RPBE on r2SCAN geometries gives Au diffusing by the vacancy mechanism in scandium trialuminide (space group Pm-3m) (at an Al lattice site with a paired Al vacancy, rich limits bounded by the pure elements or by spontaneously forming vacancies, no competing compounds included) (remark: the same calculation in r2SCAN missed its lab check; diffusion in real samples may be far faster) an activation energy of diffusion with equilibrium vacancies (Al-rich) of 2.35 eV and an activation energy of diffusion with equilibrium vacancies (Sc-rich) of 1.77 eV.

PBEsol on r2SCAN geometries gives W migration by the vacancy mechanism in IrO2 (space group P42/mnm) (on Ir's site, paired with a vacancy of Ir, rich limits set by the pure elements or spontaneous vacancies, ignoring other compounds) (remark: the same calculation in r2SCAN missed its lab check; a lower path may be missing; diffusion in real samples may be far faster) an activation energy of diffusion with equilibrium vacancies (Ir-rich) of 6.51 eV and an activation energy of diffusion with equilibrium vacancies (O-rich) of 3.86 eV.

PBEsol on r2SCAN geometries gives Cu diffusing by the vacancy mechanism in titanium monocarbide (space group Fm-3m) (at a Ti lattice site with a paired Ti vacancy, rich limits bounded by the pure elements or by spontaneously forming vacancies, no competing compounds included) (remark: the same calculation in r2SCAN missed its lab check; a lower path may be missing; diffusion in real samples may be far faster) an activation energy of diffusion with equilibrium vacancies (Ti-rich) of 6.60 eV and an activation energy of diffusion with equilibrium vacancies (C-rich) of 5.93 eV.

r²SCAN gives Co migration by the vacancy mechanism in Ta2C (space group P-3m1) (on Ta's site, paired with a vacancy of Ta, rich limits set by the pure elements or spontaneous vacancies, ignoring other compounds) (remark: this method missed its lab check; diffusion in real samples may be far faster) an activation energy of diffusion with equilibrium vacancies (Ta-rich) of 7.76 eV and an activation energy of diffusion with equilibrium vacancies (C-rich) of 6.66 eV.